Simulation summary

According to r²SCAN+rVV10, a polar o-phase (Pca21) Hf0.5Zr0.5O2 (101) film with 8 layers of metal ions and vacuum on both sides (P along c, Hf and Zr ordered on alternate planes, adsorption of 1 × (Cl⁻ on the positive side, H⁺ on the negative side) per 37 Å²) (remark: not checked against measurements) has a surface energy per unit area (mean of both faces, relative to the crystal and free HCl at 0 K) of 1.37 J/m^2, an energy with respect to the bulk monoclinic (P21/c) phase and isolated HCl at 0 K of 432.1 meV per cation, an E(parent bulk) − E(monoclinic P21/c bulk) of 38.7 meV per cation and an E_ads per charge pair put on the faces of the bare film by taking up HCl (negative if favourable) of -3.844 eV.

At the r²SCAN+rVV10 level, wurtzite GaN with Be on 18.8% of the cation sites and compensating vacancies on 6.25% of the N sites (stress-free, one quasi-random Ga39Be9N45 cell, lowest unconstrained path found for polarization reversal in 48 formula units) shows an average volume per cation in the transition-state structure of 22.23 Å³, an axial ratio c/a of the saddle-point configuration of 1.645 and a calculated energy gap (at the transition state) of 1.54 eV.

According to RPBE//rev-vdW-DF2, the dissociation step SiH3SiH2(a) → SiH3(a) + SiH2(a) on the Si-terminated C49-TiSi2(021) slab (bulk cell with a < c < b) (remark: not checked against measurements) has an energy change of the surface reaction, each species adsorbed on its own of -0.43 eV.

At the r²SCAN+rVV10 on r²SCAN geometries level, In interstitial in carbon-doped oxide (SiCOH) with CH3:Si = 2:3 (mean of per-cell minimum-energy sites) (remark: not checked against measurements; the glass is a bond-switching model) shows a (0/+1) thermodynamic transition level above the valence band edge of 4.51 eV.